When magnesium chlorite (Mg(ClO₂)₂) (Ccce) is calculated with r2SCAN, the electronic permittivity is 3.14. We ran r2SCAN on titanyl fluoride (TiOF₂) (P6̄m2) and found that its electronic permittivity is 3.00, its lowest optical vibration is -35 cm⁻¹, its highest vibration at Γ, with the longitudinal shift is 981 cm⁻¹, its largest principal refractive index is 1.80 and its largest principal Born charge of Ti is 6.80 e.